Computed values

- P6/mmm TiB2(10-11) on Fm-3m MgO(100), fit 2: r2SCAN+rVV10 with HSE06 band edges (remark: this method failed a lab check: a barrier's change between two metals on one substrate) electron barrier 3.34 eV, hole barrier 3.36 eV
- TaO₂(100)/CuCrO₂(112̄0) contact: r2SCAN+rVV10 with HSE06 band edges (remark: this method failed a lab check: a barrier's change between two metals on one substrate) electron barrier 1.23 eV, hole barrier 2.03 eV
- P4/mmm FePt(101) on P42/mnm MgH2(101): r2SCAN+rVV10 with HSE06 band edges (remark: this method failed a lab check: a barrier's change between two metals on one substrate) electron barrier 2.24 eV, hole barrier 2.64 eV
- Ti₆O(101̄0)/ScNbO₄(010) contact: r2SCAN+rVV10 with HSE06 band edges (remark: this method failed a lab check: a barrier's change between two metals on one substrate) electron barrier 1.18 eV, hole barrier 3.96 eV
- ZrPtGe(001)/NaCl(100) contact, coincidence cell 2: r2SCAN+rVV10 with HSE06 band edges (remark: this method failed a lab check: a barrier's change between two metals on one substrate) electron barrier 1.69 eV, hole barrier 5.00 eV
- Pt(100)/Sr₂TiO₄(001) contact: r2SCAN+rVV10 with HSE06 band edges (remark: this method failed a lab check: a barrier's change between two metals on one substrate) electron barrier 0.487 eV, hole barrier 3.05 eV
- ZrAl₃(001)/BaSnO₃(110) contact, coincidence cell 2: r2SCAN+rVV10 with HSE06 band edges (remark: this method failed a lab check: a barrier's change between two metals on one substrate) electron barrier -0.238 eV, hole barrier 2.82 eV
- Fm-3m TiN(100) on Fd-3m C(111): r2SCAN+rVV10 with HSE06 band edges (remark: this method failed a lab check: a barrier's change between two metals on one substrate) electron barrier 4.04 eV, hole barrier 1.27 eV
- HfC in contact with ZnTe(110): r2SCAN with HSE06 band edges (remark: this method failed a lab check: a barrier's change between two contacts on one III–V crystal; this method failed a lab check: a barrier's change between two nitrides or other such compounds on Si or Ge) electron barrier 0.359 eV, hole barrier 1.60 eV
- Au(111)/CaMg₂As₂(0001) contact: r2SCAN+rVV10 with HSE06 band edges (remark: this method failed a lab check: a barrier's change between two metals on one substrate) electron barrier 1.28 eV, hole barrier 0.566 eV
- TmTl(110)/CaTiO₃(100) contact: r2SCAN+rVV10 with HSE06 band edges (remark: this method failed a lab check: a barrier's change between two metals on one substrate; 4f levels left out) electron barrier 0.109 eV, hole barrier 3.82 eV
- monolayer GaTe on a NbS₂ electrode: r2SCAN+rVV10 with HSE06 band edges (remark: this method failed a lab check: a barrier's change between two contacts, against spectra) electron barrier 1.76 eV, hole barrier 0.362 eV